HISS + one-dimensional multiphonon theory with HSE06 coupling run on 4H-SiC in P63mc, P on C's site next to Sc on Si's site, on the quasi-cubic site of C and the quasi-cubic site of Si, net spin 1 μB at charge +1 and 0 μB at charge 0 (remark: from an extrapolated curve; near or past the s-wave limit, so it only shows fast capture; such values missed their lab check badly, and real capture can be far faster) finished: direct non-radiative multiphonon capture cross-section for holes at 300 K, defect initially in charge state 0 = 3e-14 cm²
HSE06 + one-dimensional multiphonon theory run on monoclinic ZrO2 in P21/c, vanadium (V, which isn't a vacancy) on Zr's site, net spin 0 μB at charge +1 and 1 μB at charge 0 (remark: the host also self-traps holes; depends on where the coupling is taken; such values missed their lab check badly, and real capture can be far faster) finished: direct non-radiative multiphonon capture cross-section for holes at 300 K, defect initially in charge state 0 = 1.1e-16 cm², direct non-radiative multiphonon capture cross-section for holes at 150 K, defect initially in charge state 0 = 7.7e-17 cm², direct non-radiative multiphonon capture cross-section for holes at 450 K, defect initially in charge state 0 = 1.8e-16 cm², hole trapping coefficient at 300 K via direct multiphonon emission, trap charge state 0 prior to capture = 7.1e-10 cm³/s, activation energy of the hole capture cross section near 300 K for charge state 0 = 0.03 eV
HSE06 + one-dimensional multiphonon theory run on alpha-Al2O3 in R-3c, interstitial Ta, net spin 2 μB at charge -1 and 1 μB at charge -2, in a metastable form at charge -1 (remark: one charge is never the lowest (negative U); such values missed their lab check badly, and real capture can be far faster) finished: direct non-radiative multiphonon capture cross-section for electrons at 300 K, defect initially in charge state -1 = 1.4e-19 cm², direct non-radiative multiphonon capture cross-section for electrons at 150 K, defect initially in charge state -1 = 2.2e-20 cm², direct non-radiative multiphonon capture cross-section for electrons at 450 K, defect initially in charge state -1 = 4.3e-19 cm², electron trapping coefficient at 300 K via direct multiphonon emission, trap charge state -1 prior to capture = 2.6e-12 cm³/s, activation energy of the electron capture cross-section near 300 K, charge state -1 = 0.07 eV
DD-r2SCAN + one-dimensional multiphonon theory with HSE06 coupling run on Si (elemental silicon), ruthenium at an interstitial site (Ru_i), net spin 1 μB at charge +1 and 2 μB at charge 0 (remark: from an extrapolated curve; other routes probably dominate; such values missed their lab check badly, and real capture can be far faster) finished: direct non-radiative multiphonon capture cross-section for holes at 300 K, defect initially in charge state 0 = 8.8e-18 cm²
HSE06 + one-dimensional multiphonon theory run on anatase titanium(IV) oxide in #141, nitrogen atom occupying an oxygen lattice site (NO), net spin 1 μB at charge +2 and 0 μB at charge +1, in a metastable form at charge +1 (remark: one charge is never the lowest (negative U); it has rearranged away from the named sites; a lower electronic state was found; one vibration describes it poorly; the host also self-traps holes; such values missed their lab check badly, and real capture can be far faster) finished: direct non-radiative multiphonon capture cross-section for holes at 300 K, defect initially in charge state +1 = 2.7e-22 cm², direct non-radiative multiphonon capture cross-section for holes at 150 K, defect initially in charge state +1 = 3.9e-23 cm², direct non-radiative multiphonon capture cross-section for holes at 450 K, defect initially in charge state +1 = 1.6e-21 cm², hole trapping coefficient at 300 K via direct multiphonon emission, trap charge state +1 prior to capture = 2.6e-15 cm³/s, activation energy of the hole capture cross section near 300 K for charge state +1 = 0.10 eV
HSE06 + one-dimensional multiphonon theory run on beta-Ga2O3 in C2/m, Sn on Ga's site next to a vacancy of O, on the Ga site with 4 O neighbours at a mean 1.84 Å and the O site with 3 Ga neighbours at a mean 1.91 Å, net spin 1 μB at charge +2 and 0 μB at charge +1, in a metastable form at charge +2 (remark: one charge is never the lowest (negative U); the pair isn't bound at some charges; the host also self-traps holes; the repulsion is overstated; such values missed their lab check badly, and real capture can be far faster) finished: direct non-radiative multiphonon capture cross-section for holes at 300 K, defect initially in charge state +1 = 1.8e-20 cm², direct non-radiative multiphonon capture cross-section for holes at 150 K, defect initially in charge state +1 = 5.8e-22 cm², direct non-radiative multiphonon capture cross-section for holes at 450 K, defect initially in charge state +1 = 8.4e-20 cm², hole trapping coefficient at 300 K via direct multiphonon emission, trap charge state +1 prior to capture = 1.1e-13 cm³/s, activation energy of the hole capture cross section near 300 K for charge state +1 = 0.11 eV
HISS + one-dimensional multiphonon theory with HSE06 coupling run on tetragonal strontium titanium trioxide in #140, iridium atom occupying a titanium lattice site (IrTi), net spin 1 μB at charge 0 and 0 μB at charge -1 (remark: depends on the cell's size; may include a distortion of the host itself; such values missed their lab check badly, and real capture can be far faster) finished: direct non-radiative multiphonon capture cross-section for electrons at 300 K, defect initially in charge state 0 = 4.8e-17 cm²
DD-r2SCAN + one-dimensional multiphonon theory with HSE06 coupling run on HfZrO4 (hafnium zirconate) in #7, rhodium atom occupying a hafnium lattice site (RhHf), net spin 1 μB at charge -4 and 0 μB at charge -5, in a metastable form at charge -5 (remark: it has rearranged away from the named sites; one charge is never the lowest (negative U); the repulsion is overstated; such values missed their lab check badly, and real capture can be far faster) finished: direct non-radiative multiphonon capture cross-section for electrons at 300 K, defect initially in charge state -4 = 2.1e-22 cm²
r2SCAN + one-dimensional multiphonon theory with HSE06 coupling run on wurtzite ZnO in P63mc, In on Zn's site next to a vacancy of Zn, net spin 1 μB at charge 0 and 0 μB at charge -1 (remark: such values missed their lab check badly, and real capture can be far faster) finished: direct non-radiative multiphonon capture cross-section for electrons at 300 K, defect initially in charge state 0 = 5e-20 cm²